With optPBE-vdW, we obtain for Hf₂SnSe₄Te₂ (space group No. 156) a density of states within about 0.4 eV of the Fermi level of 0.217 states/eV per atom. With r2SCAN meta-GGA, we obtain for a neutral ruthenium-on-aluminum antisite defect in WRu₂Al (space group No. 225) (32-atom supercell) a density of states within about 0.4 eV of the Fermi level of 0.778 states/eV per atom. Calculations on a zirconium dopant on a tantalum site in Ta₂CSb₂ (space group No. 166) (1 in every 14 substituted) with r²SCAN+D3(BJ) yield a density of states within about 0.4 eV of the Fermi level of 0.435 states/eV per atom. With r²SCAN+SOC, we obtain for a tungsten dopant on a zirconium site (site 1 of 2) in Hf₂Zr₂NbN₅ (space group No. 5) (1 in every 6 substituted) a density of states within about 0.4 eV of the Fermi level of 0.307 states/eV per atom. With r2SCAN meta-GGA, we obtain for MgLa₂Si₂ (space group No. 127) a density of states within about 0.4 eV of the Fermi level of 0.356 states/eV per atom. With r²SCAN+rVV10, we obtain for Cr₂₃C₆ (space group No. 225) a density of states within about 0.4 eV of the Fermi level of 0.774 states/eV per atom. With HSE12s, we obtain for a zinc dopant on a silicon site in Pd₅SnSi (space group No. 123) (1 in every 4 substituted) a density of states within about 0.4 eV of the Fermi level of 0.193 states/eV per atom. With HSEsol, we obtain for a zinc dopant on an aluminum site in LuAuAl (space group No. 157) (1 in every 9 substituted) a density of states within about 0.4 eV of the Fermi level of 0.418 states/eV per atom. With r2SCAN meta-GGA, we obtain for a cadmium dopant on a gold site in Pt₃Au (space group No. 12) (1 in every 9 substituted) a density of states within about 0.4 eV of the Fermi level of 1.078 states/eV per atom. With r2SCAN meta-GGA, we obtain for a neutral copper-on-silver antisite defect (site 2 of 2) in Au₁₂Ag₃Cu (space group No. 123) (32-atom supercell) a density of states within about 0.4 eV of the Fermi level of 0.280 states/eV per atom. With HSEsol, we obtain for Ca₅Y₃S₈ (space group No. 166) a density of states within about 0.4 eV of the Fermi level of 0.231 states/eV per atom. With DFT-LDA, we obtain for Ni₃Sb (space group No. 139) a density of states within about 0.4 eV of the Fermi level of 0.837 states/eV per atom.